Simulation summary

Within r²SCAN, the 121Sb nuclear gamma resonance (NGR) spectrum of Hf$_{10}$VSnSb$_4$ (I422) is found to have a Sb isomer shift δ (vs. InSb) of 2.38 mm/s, a quadrupole coupling eQV_zz at the Sb site of -6.13 mm/s, an electric field gradient V$_{zz}$ at Sb of 14.0 ×10²¹ V/m² and an electric field gradient asymmetry η at the antimony nucleus of 0.67.
Within r²SCAN, the 121Sb nuclear gamma resonance (NGR) spectrum of HfSnSb (P4/nmm) is found to have a Sb isomer shift δ (vs. InSb) of 0.48 mm/s, a quadrupole coupling eQV_zz at the Sb site of -1.54 mm/s, an electric field gradient V$_{zz}$ at Sb of 3.50 ×10²¹ V/m² and an electric field gradient asymmetry η at the antimony nucleus of 0.00.
The 121Sb nuclear gamma resonance (NGR) spectrum of Zr$_4$C$_2$SbTe (P-6m2) was studied in r²SCAN, where its Sb isomer shift δ (vs. InSb) equals 0.48 mm/s, its quadrupole coupling eQV_zz at the Sb site equals 7.91 mm/s, its electric field gradient V$_{zz}$ at Sb equals -18.0 ×10²¹ V/m² and its electric field gradient asymmetry η at the antimony nucleus equals 0.00.
The 121Sb Mössbauer spectrum of K3Mg2SbO6 (C2/m) was studied in r²SCAN, where its Sb isomer shift δ (vs. InSb) equals 7.55 mm/s, its quadrupole coupling eQV_zz at the Sb site equals -1.63 mm/s, its electric field gradient V$_{zz}$ at Sb equals 3.71 ×10²¹ V/m² and its electric field gradient asymmetry η at the antimony nucleus equals 0.05.
Within r²SCAN, the 121Sb Mössbauer spectrum of AgSbO3 (Fd-3m) is found to have a Sb isomer shift δ (vs. InSb) of 8.78 mm/s, a quadrupole coupling eQV_zz at the Sb site of 0.36 mm/s, an electric field gradient V$_{zz}$ at Sb of -0.83 ×10²¹ V/m² and an electric field gradient asymmetry η at the antimony nucleus of 0.00.
The 121Sb Mössbauer spectrum of CaSnSb (Cmcm) was studied in r2SCAN+rVV10, where its Sb isomer shift δ (vs. InSb) equals -1.23 mm/s, its quadrupole coupling eQV_zz at the Sb site equals 15.60 mm/s, its electric field gradient V$_{zz}$ at Sb equals -35.6 ×10²¹ V/m² and its electric field gradient asymmetry η at the antimony nucleus equals 0.75.
Within r²SCAN, the 121Sb nuclear gamma resonance (NGR) spectrum of CePdSb (P6$_3$/mmc) is found to have a Sb isomer shift δ (vs. InSb) of 2.00 mm/s, a quadrupole coupling eQV_zz at the Sb site of 4.28 mm/s, an electric field gradient V$_{zz}$ at Sb of -9.75 ×10²¹ V/m² and an electric field gradient asymmetry η at the antimony nucleus of 0.00.
Within r²SCAN, the 121Sb nuclear gamma resonance (NGR) spectrum of Gd$_2$MnSbO$_7$ (Imma) is found to have a Sb isomer shift δ (vs. InSb) of 7.76 mm/s, a quadrupole coupling eQV_zz at the Sb site of -6.54 mm/s, an electric field gradient V$_{zz}$ at Sb of 14.9 ×10²¹ V/m² and an electric field gradient asymmetry η at the antimony nucleus of 0.34.